DFT results

Crystal & Symmetry & Method & Theoretical bandgap [eV] & experimental value \\
\hline
zinc-blende SiC & - & GW (G0W0@LDA) & 2.24 & band gap = 2.2 eV (3C, 298 K) \\
hexagonal NaSb$_{3}$O$_{9}$ & P6/mmm, hexagonal & GGA-PBEsol & 0.00 & - \\